Computed values

## Hg3In3AsP2Se3 in Cm, #8
AM05 results
remark: doubtful: it includes the strain energy of another functional's geometry
ΔH_mix relative to HgInAsSe (R3m) and HgInPSe (R3m): 0.230 meV/atom